Relaxed structures from a DFT study of the gas-phase protolysis Sc(MeCp)3 + CH3OH → Sc(CH3O)(MeCp)2 + MeCpH; MeCpH: 1-methylcyclopentadiene

They can include metastable forms and fragments. Learned potentials proposed many of the starting structures.

A free molecule (13 C, 17 H, 1 O and 1 Sc atoms, singlet), relaxed in ωB97X-D3(BJ):
32
pbc="F F F"
Sc -0.336 -0.085 0.19
C 0.826 2.916 -1.123
H 0.726 4.013 -1.156
H 1.751 2.685 -0.572
H 0.951 2.558 -2.155
C -0.379 2.289 -0.475
C -0.648 2.23 0.923
H -0.006 2.632 1.71
C -1.897 1.59 1.113
H -2.376 1.392 2.071
C -2.39 1.213 -0.157
H -3.327 0.688 -0.354
C -1.458 1.658 -1.136
H -1.539 1.511 -2.214
C 1.653 -2.958 0.157
H 1.209 -3.22 -0.814
H 1.974 -3.888 0.654
H 2.546 -2.348 -0.041
C 0.67 -2.209 1.009
C 0.972 -1.194 1.952
H 1.974 -0.827 2.184
C -0.239 -0.766 2.564
H -0.333 0.003 3.331
C -1.298 -1.49 1.976
H -2.358 -1.387 2.211
C -0.738 -2.37 1.006
H -1.291 -3.067 0.374
C 1.081 -0.307 -2.677
H 1.122 -1.263 -3.235
H 2.097 0.133 -2.703
H 0.411 0.374 -3.24
O 0.652 -0.505 -1.372

The products' complex (19 C, 25 H, 1 O and 1 Sc atoms, singlet), relaxed in ωB97X-D3(BJ):
46
pbc="F F F"
Sc -0.834 -0.147 -0.142
C 4.231 1.988 -0.731
H 5.222 1.503 -0.728
H 4.036 2.326 0.301
H 4.283 2.876 -1.378
C 3.168 1.04 -1.192
C 2.306 1.19 -2.222
H 2.261 2.046 -2.9
C 1.411 0.021 -2.286
H 0.64 -0.127 -3.046
C 1.738 -0.847 -1.297
H 1.31 -1.835 -1.12
C 2.876 -0.269 -0.5
H 3.756 -0.937 -0.493
C -0.279 1.631 2.81
H -0.975 0.962 3.337
H 0.722 1.178 2.867
H -0.259 2.594 3.346
C -0.691 1.823 1.38
C 0.168 2.075 0.289
H 1.254 2.146 0.341
C -0.622 2.213 -0.89
H -0.248 2.43 -1.891
C -1.971 2.043 -0.526
H -2.827 2.077 -1.2
C -2.015 1.763 0.866
H -2.914 1.57 1.456
C -3.059 -2.276 1.436
H -3.719 -1.497 1.848
H -2.223 -2.415 2.137
H -3.633 -3.217 1.405
C -2.573 -1.894 0.064
C -1.507 -2.494 -0.656
H -0.88 -3.311 -0.298
C -1.383 -1.837 -1.903
H -0.659 -2.079 -2.682
C -2.37 -0.824 -1.967
H -2.539 -0.14 -2.799
C -3.107 -0.869 -0.756
H -3.94 -0.219 -0.486
C 0.659 -2.053 1.943
H 0.057 -2.965 1.749
H 1.701 -2.286 1.637
H 0.673 -1.897 3.04
O 0.175 -0.94 1.28
H 2.578 -0.119 0.553

The reactants' complex (19 C, 25 H, 1 O and 1 Sc atoms, singlet), relaxed in ωB97X-D3(BJ):
46
pbc="F F F"
Sc 0.435 -0.193 0.429
C -3.181 2.415 -2.077
H -2.567 3.307 -2.28
H -3.125 1.762 -2.966
H -4.23 2.747 -1.992
C -2.72 1.716 -0.825
C -3.299 0.521 -0.27
H -4.168 -0.01 -0.67
C -2.61 0.193 0.901
H -2.862 -0.628 1.572
C -1.529 1.129 1.064
H -1.034 1.334 2.023
C -1.675 2.098 0.005
H -1.065 2.994 -0.128
C 3.283 1.179 2.064
H 4.171 1.825 1.962
H 3.631 0.194 2.41
H 2.647 1.615 2.849
C 2.554 1.081 0.752
C 2.801 0.14 -0.281
H 3.515 -0.681 -0.237
C 1.987 0.467 -1.392
H 1.956 -0.073 -2.338
C 1.231 1.613 -1.056
H 0.493 2.106 -1.684
C 1.574 1.985 0.268
H 1.159 2.825 0.826
C 1.073 -3.474 -0.412
H 0.293 -3.37 -1.182
H 2.042 -3.207 -0.865
H 1.122 -4.538 -0.128
C 0.771 -2.608 0.78
C 1.713 -1.954 1.609
H 2.795 -2.004 1.498
C 1.013 -1.222 2.601
H 1.458 -0.615 3.389
C -0.37 -1.458 2.412
H -1.174 -1.038 3.015
C -0.519 -2.302 1.29
H -1.462 -2.633 0.855
C -0.874 -0.527 -2.645
H -0.061 -1.105 -3.106
H -1.832 -0.848 -3.083
H -0.73 0.545 -2.843
O -0.874 -0.799 -1.246
H -1.753 -0.505 -0.869
